First-principles data

With VASP (PBEsol with hybrid band edges), we obtain for GaSb with 10^18.92 cadmium dopant atoms per cubic centimetre, synthesized at 400 °C with the anion share set to 0.7 (remark: in holes, at the solubility limit) a log10 of the doping limit per cm³ of 19.31.